Calculated properties

PdPt3 [Pm-3m]; DFT (PBE) (remark: doubtful); average v_F: 2.767 10⁵ m/s
tetragonal PbTiO3 [P4mm]; PBE0; calculated VBM–CBM gap: 3.97 eV
monoclinic TeSe₅ [#5], at a pressure of 1.5 GPa; PET-OMAD-S+D3(BJ) (machine-learned potential); frequency of the lowest Γ-point optical mode (negative values denote imaginary frequencies): 46.87 cm⁻¹
monoclinic ordered Ge₀.₇₅Si₀.₂₅O₂ [#12]; DFT (PBEsol); reciprocal of the direction-averaged inverse hole effective mass: 1.280 m0